Within r2SCAN, Ti diffusion along the Σ9 (114)[1-10] symmetric tilt grain boundary in bcc Mo (remark: this method missed its lab check) is found to have an energy of the segregated solute minus that at its most stable site in bulk Mo of -0.25 eV.
P transport along the coincidence interface of Mo(110) with TiN(111), Ti-terminated (matched at 14:13 surface cells, rotated by 0.8°, TiN strained by 0.2% and -2.7%) was studied in r2SCAN (remark: this method missed its lab check; an idealized interface), where its energy of the segregated solute minus that at its most stable site in bulk Mo equals -0.90 eV.